Computed values

Formula	Space group	Method	Result
Ba2CuAgCd2S5	Cm	DFT-HSE06	mean interatomic distance between copper and its 3 nearest neighbouring atoms 2.320 Å; mean interatomic distance between silver and its 3 nearest neighbouring atoms 2.511 Å
Ba<sub>2</sub>Cu<sub>2</sub>Cd<sub>2</sub>S<sub>5</sub>	C2/m	DFT-HSE06	mean interatomic distance between copper and its 3 nearest neighbouring atoms 2.305 Å